Simulation summary

With r2SCAN+rVV10, we obtain for a gain peak (mostly the antisymmetric deformation of CH3 bonded to N) in the infrared difference spectrum (after less before, reacting groups only, field normal to the surface, 20 cm-1 line width) of the step O-H* + HfCp(NMe2)3 → O-Hf(C5H5)(NMe2)2* + HNMe2 on hydroxylated α-cristobalite SiO2(101) (single silanols, 4.9 OH/nm²) (simulation cell of 1.6 nm²) (remark: not checked against measurements; the product may have lower forms) a per-cell gain in infrared absorption intensity, given as that of one equally tall line of 8.8 km/mol.